At the HSE06 ΔSCF on r²SCAN geometries level, an In atom (neighbours O at 2.06, 2.07, 2.07, 2.09 and 2.43 Å; nearest metal Ga at 2.94 Å; 2.76 Å from the defect) at interstitial H (charge +1; as a hydroxyl; nearest metals In at 2.5 Å, In at 2.6 Å, In at 2.8 Å, In at 2.9 Å and Ga at 3.1 Å) in amorphous multicomponent oxide with In, Ga and Zn cations in a mole ratio of 2:3:1 (remark: not checked against measurements; a learned potential made the glass; without the cell's charged background, about 0.2 eV higher per unit of positive charge) shows a ΔEB(In 3d) with respect to the pristine-film In average of 0.17 eV. At the HSE06 ΔSCF on r²SCAN geometries level, an In atom (neighbours O at 2.10, 2.10, 2.12, 2.24 and 2.26 Å; nearest metal Ga at 3.18 Å; 2.59 Å from the defect) at interstitial H (charge +1; as a hydroxyl; nearest metals In at 2.6 Å, In at 2.6 Å, In at 2.8 Å, Ga at 2.8 Å and Ga at 3.0 Å) in a-InGaO (In:Ga = 2:1) (remark: not checked against measurements; a learned potential made the glass; without the cell's charged background, about 0.2 eV higher per unit of positive charge) shows a ΔEB(In 3d) with respect to the pristine-film In average of 0.48 eV. At the PBEsol ΔSCF on r²SCAN geometries level, indium incorporated on the gallium sublattice adjacent to lithium incorporated on the gallium sublattice in beta-gallium sesquioxide (C2/m) (charge -2, on the Ga site with 6 O at 1.94 to 2.07 Å, atom: In with 6 O at 2.10 to 2.22 Å, part of the defect) (remark: such values missed their lab check, which had only other elements) shows a ΔEB(In 3d) relative to In_Ga (q = 0) of -0.87 eV. At the LAK ΔSCF on r²SCAN geometries level, an In atom (with a share of the trapped electrons; neighbours O at 2.09, 2.22, 2.27 and 2.29 Å; nearest metal In at 2.86 Å; 2.52 Å from the defect) at interstitial H (charge -1; as a hydroxyl; nearest metals In at 2.5 Å, In at 2.6 Å, In at 2.8 Å, In at 3.0 Å and In at 3.3 Å) in a-InGaO (In:Ga = 3:1) (remark: not checked against measurements; a learned potential made the glass; it may ionize in a larger cell; metals trap two of the electrons, and in HSE06 such forms are almost never as stable as charge +1; without the cell's charged background, about 0.2 eV higher per unit of positive charge) shows a ΔEB(In 3d) with respect to the pristine-film In average of -0.27 eV. According to r²SCAN ΔSCF, an In atom (neighbours O at 2.08, 2.13, 2.18, 2.26 and 2.30 Å; H at 1.84 Å; nearest metal Ga at 3.09 Å; 1.84 Å from the defect) at an O vacancy holding one H (charge -1; as H on metal; the missing O was bonded to 1 In and 2 Ga; nearest metals Ga at 1.6 Å, Ga at 1.6 Å, In at 2.3 Å, In at 3.4 Å and Ga at 3.6 Å) in a-InGaO (In:Ga = 1:1) (remark: not checked against measurements; a learned potential made the glass; metals trap two of the electrons, and in HSE06 such forms are almost never as stable as charge +1; without the cell's charged background, about 0.2 eV higher per unit of positive charge) has a ΔEB(In 3d) with respect to the pristine-film In average of -0.27 eV.